crystal, symmetry, observed, functional, result
CsInO, R3m, -, r2SCAN+rVV10, density 6.01 g/cm³; energy above competing phases 195 meV/atom; cohesive energy 3.21 eV/atom
Ac2GeI2, R-3m, -, r2SCAN+rVV10, density 6.29 g/cm³; energy above competing phases -19 meV/atom; cohesive energy 4.39 eV/atom
calcium azide, Ccce, Ca(N3)2 (Fddd): density = 2.2 g/cm³, r2SCAN, density 2.20 g/cm³; energy above competing phases 138 meV/atom; cohesive energy 4.55 eV/atom
zircon-type samarium vanadate, -, -, r2SCAN, density 5.23 g/cm³; energy above competing phases -234 meV/atom
GeSTh, P4/nmm, "density = 8.4 g/cm³ (tetragonal, powder, X-ray density)", r2SCAN, density 8.24 g/cm³; energy above competing phases 14 meV/atom; cohesive energy 5.83 eV/atom; states at Fermi level 0.25 per eV per atom
sodium dithiophosphate, Cmc2_1, -, r2SCAN+rVV10, density 2.27 g/cm³; energy above competing phases 41 meV/atom; cohesive energy 4.06 eV/atom
Bi(BF4)F2, Cm, -, r2SCAN+rVV10, density 4.98 g/cm³; energy above competing phases 45 meV/atom; cohesive energy 4.59 eV/atom
Mg-Tl-In compound MgTlIn2, P4/mmm, -, PBEsol, density 7.72 g/cm³; states at Fermi level 0.38 per eV per atom
ZrCu2Zn, Fm-3m, -, r2SCAN, density 8.06 g/cm³; energy above competing phases -8 meV/atom; cohesive energy 3.98 eV/atom; states at Fermi level 0.31 per eV per atom
CaCd2Ge2, I4/mmm, -, r2SCAN, density 5.95 g/cm³; cohesive energy 2.68 eV/atom; states at Fermi level 0.378 per eV per atom
delafossite CuGaO2, R-3m, density = 6.034 g/cm³ (X-ray), r2SCAN, density 6.27 g/cm³; energy above competing phases -9 meV/atom
Zr2BiN, P63/mmc, -, r2SCAN+rVV10, density 9.32 g/cm³; energy above competing phases 130 meV/atom; cohesive energy 5.94 eV/atom; states at Fermi level 0.40 per eV per atom
B2HfK2O6, P-3, -, r2SCAN, density 4.10 g/cm³; energy above competing phases 40 meV/atom; cohesive energy 6.24 eV/atom
FNSr, C2/m, -, r2SCAN+rVV10, density 4.31 g/cm³; energy above competing phases 46 meV/atom; cohesive energy 4.98 eV/atom; states at Fermi level 0.25 per eV per atom
Cs2HgCl4, P21/c, -, r2SCAN+rVV10, density 4.20 g/cm³; energy above competing phases 16 meV/atom; cohesive energy 2.81 eV/atom
LiIrSe2 (lithium iridium selenide), P-3m1, -, r2SCAN, density 8.17 g/cm³; energy above competing phases 10 meV/atom; cohesive energy 4.20 eV/atom
K-Bi compound KBi, Pmma, -, vdW-DF-cx, density 6.03 g/cm³; energy above competing phases 14 meV/atom; states at Fermi level 0.32 per eV per atom
Ba-Yb-In-Sn compound BaYbIn2Sn2, P-6m2, -, r2SCAN, density 6.84 g/cm³; energy above competing phases 7 meV/atom; cohesive energy 3.19 eV/atom; states at Fermi level 0.17 per eV per atom
ClN2SmTh, P3m1, -, r2SCAN, density 7.41 g/cm³; energy above competing phases 14 meV/atom
Na2Rb6S9Sb2, P-3m1, -, r2SCAN, density 2.44 g/cm³; energy above competing phases 176 meV/atom; cohesive energy 2.95 eV/atom
ScIrC (scandium iridium carbide), P2_13, -, r2SCAN, density 10.14 g/cm³; energy above competing phases 198 meV/atom; cohesive energy 6.81 eV/atom; states at Fermi level 0.31 per eV per atom
TlAlO2 (thallium aluminum oxide), I-42d, -, r2SCAN, density 7.21 g/cm³; cohesive energy 5.15 eV/atom
lithium fluoride, R3m, "LiF (Fm-3m): cohesive energy = 204 kcal/mol (six-coordinate structure); LiF (cubic, Fm-3m): density = 2.64 g/cm³ (298 K)", r2SCAN, density 2.19 g/cm³; energy above competing phases 33 meV/atom; cohesive energy 4.37 eV/atom
ScAlN2 (scandium aluminum nitride), P3m1, -, r2SCAN+rVV10, density 3.38 g/cm³; energy above competing phases 267 meV/atom; cohesive energy 6.09 eV/atom
KAsS2, Cc, -, r2SCAN, density 2.55 g/cm³; energy above competing phases 33 meV/atom; cohesive energy 3.16 eV/atom
Ba2HOBr, Cmme, -, r2SCAN+rVV10, density 4.80 g/cm³; energy above competing phases -1 meV/atom; cohesive energy 4.37 eV/atom
RbTl2Cr3O12 (rubidium thallium chromium oxide), C2/m, -, r2SCAN, density 4.53 g/cm³; energy above competing phases -1 meV/atom; cohesive energy 4.38 eV/atom
As4Ge2MgZn, I-4, -, r2SCAN+rVV10, density 4.75 g/cm³; energy above competing phases 19 meV/atom; cohesive energy 3.25 eV/atom
Mg2TaN3 (magnesium tantalum nitride), Imm2, -, r2SCAN, density 7.22 g/cm³; energy above competing phases 16 meV/atom; cohesive energy 5.60 eV/atom
Pb3In2Se6 (lead indium selenide), C2/m, -, r2SCAN, density 7.07 g/cm³; energy above competing phases 68 meV/atom; cohesive energy 3.20 eV/atom
YScAs2 (yttrium scandium arsenide), P4/mmm, -, r2SCAN, density 5.18 g/cm³; energy above competing phases 48 meV/atom; cohesive energy 5.13 eV/atom; states at Fermi level 0.09 per eV per atom
Cu-Hg compound CuHg2, P4/mmm, -, r2SCAN+rVV10, density 12.86 g/cm³; energy above competing phases 83 meV/atom; cohesive energy 1.79 eV/atom; states at Fermi level 0.34 per eV per atom